Computed values

NbMo3 in P4/mmm, no. 123, hafnium substituting for niobium (Hf_Nb), 1 in 8 | HSE06 | density of states within about 0.4 eV of the Fermi level: 0.430 states/eV per atom
La4PtPd3 in Pmm2 | HSE06 | energy of formation: -1.05 eV per atom
Sc4Pt2AuAg in R-3m, no. 166, neutral vacant platinum site (Va_Pt), 32-atom cell, from the pure elements | SevenNet-0 (machine-learned potential) | defect formation energy: 2.55 eV
NbOBr2 in P-1, sheet, 1 layer | LDA (remark: doubtful) | hole mass (harmonic mean over directions): 5.657 m_e
Mo3RuGe4 in R3, no. 146 | PET-OMAD-S (machine-learned potential) | bulk modulus: 192 GPa
Hf2ZrSiC4 in P3m1, no. 156, aluminum substituting for silicon (Al_Si), 1 in 4 | r2SCAN+D3(BJ)-ATM (remark: doubtful: the moment doesn't fit the electron count, so bands are partly filled on this k-mesh) | net spin moment of the cell: 0.851 μB | largest spin moment on one atom: 0.194 μB
YMn6Ga2Sn4 in P6/mmm, Pb substituting for Sn (8-fold site), 1 in 12 | SevenNet-l3i5 (machine-learned potential) | substitution energy: 0.88 eV
KBiSe2 in R3m, no. 160 | HLE16 | hole mass (harmonic mean over directions): 1.869 m_e
Ga4NP3 (11-20) surface in P3m1, no. 156, 7.4 Å film | r2SCAN | surface energy: 0.52 J/m²
Zn3Si2GeP6 in C2, no. 5 | MACE-MPA-0 (machine-learned potential) | volume: 19.9 Å³ per atom
PbZrO3 in Imma, no. 74, gold substituting for lead (Au_Pb), 1 in 8 | r2SCAN+rVV10 (remark: doubtful: the moment doesn't fit the electron count, so bands are partly filled on this k-mesh) | net spin moment of the cell: 0.843 μB | largest spin moment on one atom: 0.210 μB
Y2FeC4 in Ibam, no. 72, neutral antisite iron on the yttrium sublattice (Fe_Y), 28-atom cell | BEEF-vdW | density of states within about 0.4 eV of the Fermi level: 0.306 states/eV per atom | spin polarisation near the Fermi level: -17.90 % | net spin moment of the cell: 3.07 μB | largest spin moment on one atom: 2.468 μB
TeSeF in P-1, no. 2 | SCAN+rVV10 | calculated gap between filled and empty levels: 0.000 eV
SrPb2Br6 in C2/m, no. 12 | r2SCAN+rVV10 | mean electron mass: 0.47 electron masses
Pb2SeO4F2 in C2/c, no. 15 | HISS | calculated band gap: 5.59 eV
Zr2B (11-20) surface in R3m, no. 160, 6.3 Å film | r2SCAN (remark: doubtful: the cells may differ in a second way, such as a distortion that only some of them made, so their differences needn't come from the stated change) | density of states within about 0.2 eV of the Fermi level: 0.905 states/eV per atom
orthorhombic KCNS (010) surface, 16.4 Å film | PBEsol | mean distance to the nearest neighbour: 1.719 Å | distance between the film's outermost nuclei: 15.26 Å | shortest distance between two atoms: 1.186 Å
Mg2ScSbO6 in R3, neutral Mg vacancy (site 2 of 2), 40-atom cell | LDA | net spin moment of the cell: 2 μB | largest spin moment on one atom: 0.287 μB
In2GaAs2Sb in P-3m1, no. 164, aluminum substituting for gallium (Al_Ga), 1 in 4 | MS-B86bl (remark: doubtful: it includes the strain energy of another functional's geometry) | substitution energy: -0.41 eV
Cd4SeSTe2 in I-4, no. 82 | PBEsol | mean electron mass: 0.06 electron masses
Mn6B2Si in Immm, no. 71, neutral vacant boron site (Va_B) (10-fold site), 36-atom cell, from the pure elements | PBEsol (remark: doubtful: the cells may be in different spin or electronic states, so their differences needn't come from the stated change) | defect formation energy: 2.23 eV
As8Te3 in C2/m, no. 12, neutral vacant arsenic site (Va_As) (site 3 of 4), 33-atom cell, Te-rich | MACE-MPA-0 (machine-learned potential) (remark: doubtful: it includes the strain energy of another functional's geometry) | defect formation energy: -0.33 eV
Rh3Sn in Pm-3m, no. 221 | HSE06 | density of states within about 0.4 eV of the Fermi level: 0.570 states/eV per atom
Ti5MnIr6 in P2/m, no. 10, tantalum substituting for titanium (Ta_Ti) (next to 8 Ir and 4 Ti), 1 in 10 | LDA (remark: not the ground state) | density of states within about 0.4 eV of the Fermi level: 0.830 states/eV per atom | spin polarisation near the Fermi level: -10.72 % | net spin moment of the cell: 7.072 μB | largest spin moment on one atom: 3.215 μB